Computed values

compound & space group & case & experiment & method & remark & result \\
\hline
HfZrAuAg & P4mm, No. 99 & (110)-oriented surface, 12.2 Å film & - & r2SCAN & - & N(E) within ~0.2 eV of EF 0.614 states/eV per atom \\
CsRhSe2 & R3m, No. 160 & (11-20)-oriented surface, 5.8 Å film & - & LDA & - & EA 2.95 eV \\
ZrCu6Ga6 & C2/m, No. 12 & neutral Ga antisite on the Cu site (site 1 of 2), 26-atom cell & - & r2SCAN & - & average outward relaxation of the first-neighbor shell around the defect 0.055 Å; maximum atomic displacement in the host lattice 0.163 Å \\
Cs2TlSb & Imm2, No. 44 & (100)-oriented surface, 9.2 Å film & - & WC & - & calculated band gap 0.70 eV \\
NbW & P4/nmm, No. 129 & (001)-oriented surface, 19.4 Å film & - & LDA & - & WF 4.13 eV \\
La6RuIr2Rh & R3, No. 146 & Hf on the La site (site 2 of 2), 1 in 18 & - & PBEsol & - & substitution energy 0.41 eV \\
TaPd8 & I4/mmm, No. 139 & (100)-oriented surface, 16.5 Å film & - & r2SCAN & - & γ_surf 1.95 J m⁻² \\
Zn4SnGeO8 & C2/m & neutral O vacancy (next to 1 Ge and 3 Zn), 28-atom cell, from the pure elements & - & MACE-MPA-0 (machine-learned potential) & - & E_f 4.06 eV \\
SbSeCl & R-3m, No. 166 & ultrathin sheet, 2 layers & - & rVV10 & - & calculated smallest direct gap 1.482 eV \\
LaRhPdSbAs & P4/nmm, No. 129 & (100)-oriented surface, 13.4 Å film & - & HSE06 & doubtful: it includes the strain energy of another functional's geometry & γ_surf 1.12 J m⁻² \\
NbAu2 & I4/mmm, No. 139 & (001)-oriented surface, 18.1 Å film & - & rVV10+SOC & - & WF 4.76 eV \\
SrTl2O2 & R-3m & sheet, 3 layers & - & vdW-DF-cx & - & cleavage energy 0.38 J m⁻² \\
WIr3 & Pmmn, No. 59 & (001)-oriented surface, 9.6 Å film & - & r2SCAN & - & mean nearest-neighbour distance 2.660 Å; separation of the film's two opposite outermost atomic planes 7.757 Å; shortest interatomic distance d_min 2.637 Å \\
GeSi7C7Sn & Pmm2, No. 25 & neutral native C interstitial, 32-atom cell, from the pure elements & - & BLYP & doubtful: it includes the strain energy of another functional's geometry & E_f 3.71 eV \\
Pd5Ag3 & Fmmm & (110) surface, 6.8 Å film & - & r2SCAN & - & WF 4.94 eV \\
Sc2Te3 & R-3 & (11-20) surface, 3.5 Å film & - & EV93 & - & calculated smallest direct gap 0.960 eV \\
HfNb2Mo3 & P4/mmm, No. 123 & Ta on the Nb site, 1 in 8 & - & r2SCAN+SOC & - & N(E) within ~0.4 eV of EF 1.014 states/eV per atom \\
Sc3NiC4 & Immm, No. 71 & - & band gap = 0 eV (a metal, no gap) & HSE06 & - & calculated band gap 0.00 eV \\
Au3Ag4 & Immm, No. 71 & (010)-oriented surface, 4.1 Å film & - & HSE12s & doubtful & WF 4.57 eV \\
CoCuAl & P2_1/m, No. 11 & neutral Cu antisite on the Co site, 24-atom cell, from the pure elements & - & HSE06 & doubtful: it includes the strain energy of another functional's geometry & E_f 0.46 eV \\
VCr2Mn & F-43m, No. 216 & (110)-oriented surface, 4.0 Å film & - & PBEsol & doubtful & γ_surf 3.29 J m⁻² \\
YRuPdSi2 & I-4m2, No. 119 & Zn on the Si site, 1 in 10 & - & HSE06 & - & substitution energy 1.41 eV \\
YSc2Al2N5 & C2/m, No. 12 & - & - & r2SCAN & - & calculated band gap 1.19 eV \\
CaRuCoSi2 & I-4m2, No. 119 & (100)-oriented surface, 10.0 Å film & - & HSE06 & - & calculated band gap 0.00 eV \\